Calculated properties

diffusion Monte Carlo on cohesion (with LDA's fixed nodes, against r2SCAN) run on LiAl(CN2)2 in Pbcn finished: ΔE_coh (DMC − DFT) = 0.03 eV per atom
diffusion Monte Carlo on cohesion (with LDA's fixed nodes, against r2SCAN+rVV10) run on PNF2 in Cmc2_1 finished: ΔE_coh (DMC − DFT) = -0.10 eV per atom